Calculated properties

Crystal & Symmetry & System & Functional & Result \\
\hline
β-LiAl & Fd-3m & - & r2SCAN meta-GGA & total magnetic moment per atom 0.00 μB per atom \\
Ir$_{3}$ScTe$_{2}$ & P$\bar{3}$m1, No. 164 & - & r2SCAN, intrinsic part, bands filled at 300 K & r2SCAN SHC 439 ħ/e S/cm; unconventional spin Hall conductivity (r²SCAN, spin polarisation along the spin flow) 249 ħ/e S/cm \\
ordered Rb$_{0.5}$Na$_{0.5}$MoO$_{2}$ & P2/m, No. 10 & - & r2SCAN+U & cell volume per atom 13.7 Å^3/atom \\
CuGaSeTe & Pmm2, No. 25 & - & r2SCAN meta-GGA & cell volume per atom 24.5 Å^3/atom \\
HfSe$_{3}$Sn & Pnma, No. 62 & temperature: 300 & r2SCAN+rVV10 & largest principal value of the r2SCAN BTE lattice thermal conductivity tensor at 300 K 3.88 W m-1 K-1; isotopically pure average lattice thermal conductivity at 300 K (r2SCAN, BTE) 1.78 W m-1 K-1; Γ$_{4ph}$/Γ$_{total}$ of heat-carrying phonons at 300 K (r2SCAN, BTE) 13.0 %; Λ$_{50}$ at 300 K (phonon BTE, r2SCAN) 27.6 nm; lattice thermal conductivity along the a axis at 300 K from the Boltzmann transport equation with r2SCAN 0.81 W m-1 K-1; r2SCAN lattice thermal conductivity κ$_{L}$ in the b direction at 300 K from the phonon Boltzmann equation 3.88 W m-1 K-1 \\
double perovskite CoLu$_{2}$MnO$_{6}$ & - & - & r2SCAN+U & G 87 GPa; Young's modulus 228 GPa \\
F$_{4}$O$_{2}$Rb$_{2}$W & P2$_{1}$/m, No. 11 & - & HSE06 hybrid DFT & calculated E$_{g}$ (direct) 5.86 eV; calculated E$_{g}$ (with SOC) 5.73 eV \\
LiMnCuAl & F-43m & (331) surface & r2SCAN meta-GGA & surface energy γ 1.41 J/m2 \\